compound, case, theory, remark, result
"hexagonal La2O3, clean (0001) surface", "ordered monolayer of the amine C6H7N (R-NH2 → RNH2*, R = phenyl), grafting density 2.99 molecules/nm², 2 per simulation cell", rev-vdW-DF2, -, mean number of surface anchoring bonds 1 per molecule; mean d(N_mol–La_surf) 2.83 Å
clean wurtzite ZnO(10-10), "ordered monolayer of the phosphonic acid C12H11O3P (R-PO(OH)2 → RPO3H* + H*, R = biphenyl-4-yl, H* on a surface anion), grafting density 2.39 molecules/nm², 2 per simulation cell", rev-vdW-DF2, "protons moved, so the layer isn't quite the equation's product", mean number of surface anchoring bonds 2 per molecule; mean d(O_mol–Zn_surf) 1.94 Å